Computed values

Q: What does r²SCAN+rVV10 give for NbOICl2 (space group C2)?
A: The minimum niobium–oxygen bond distance d_min is 1.80 Å, the minimum niobium–chlorine bond distance d_min is 2.29 Å and the minimum niobium–iodine bond distance d_min is 2.65 Å.

Task: estimate the r2SCAN result for Al4ZnAg3 (space group Immm).
Answer: minimum silver–zinc bond distance d_min 2.62 Å and minimum silver–aluminum bond distance d_min 2.69 Å

Task: estimate the r²SCAN+U result for MgMn2P2O8F2 (space group P-1).
Answer: minimum phosphorus–oxygen bond distance d_min 1.51 Å, minimum manganese–oxygen bond distance d_min 1.91 Å and minimum magnesium–fluorine bond distance d_min 1.94 Å

Q: What does r²SCAN+rVV10 give for GaSc7I12 (space group R-3)?
A: The minimum scandium–gallium bond distance d_min is 2.61 Å and the minimum scandium–iodine bond distance d_min is 2.92 Å.